With r²SCAN+U, we obtain for Zn2FeV3O11 (P-1, #2) a lowest antisite pair formation energy of 0.07 eV. With r²SCAN, we obtain for LaCu4Al6 (P-6m2, #187) a lowest antisite pair formation energy of 0.47 eV. With r²SCAN+U, we obtain for wolframite-type manganese molybdate (P2/c, #13) (elements: metals) a lowest antisite pair formation energy of 2.39 eV. Calculations on HfMn2Al5 (I4/mmm, #139) (elements: metals) with r²SCAN yield a lowest antisite pair formation energy of 1.14 eV. With r²SCAN+rVV10, we obtain for CaAg2Te2 (P-3m1) a lowest antisite pair formation energy of 1.14 eV. With r²SCAN, we obtain for NaRhBi (P4/nmm, #129) a lowest antisite pair formation energy of 1.74 eV. With r²SCAN, we obtain for sulvanite Cu3NbTe4 (P-43m, #215) (elements: metals) (remark: another defect is cheaper) a lowest antisite pair formation energy of 2.90 eV. With r²SCAN+rVV10, we obtain for Cu2CdSiTe2Se2 (Fmm2, #42) a lowest antisite pair formation energy of 0.34 eV. Calculations on Tm2InTe (R-3m, #166) (elements: metals) with r²SCAN yield a lowest antisite pair formation energy of 0.67 eV. With r²SCAN+rVV10, we obtain for AuTh4Se3 (I4/mmm, #139) (remark: another defect is cheaper) a lowest antisite pair formation energy of 6.80 eV. Calculations on Tb2MgGa2 (P4/mbm, #127) with r²SCAN yield a lowest antisite pair formation energy of 1.08 eV. With r²SCAN+rVV10, we obtain for stannite-type Cu2CdSnTe4 (elements: metals) a lowest antisite pair formation energy of 0.18 eV. With r²SCAN, we obtain for C14 Laves phase NbFe2 (P63/mmc, #194) a lowest antisite pair formation energy of 0.70 eV. Calculations on Cu2MnGeTe4 (I-42m, #121) with r²SCAN+rVV10 yield a lowest antisite pair formation energy of 0.16 eV. Calculations on FeCoP (Pnma, #62) with r²SCAN yield a lowest antisite pair formation energy of 0.38 eV. Calculations on SrInP (P4/nmm, #129) with r²SCAN yield a lowest antisite pair formation energy of 1.43 eV.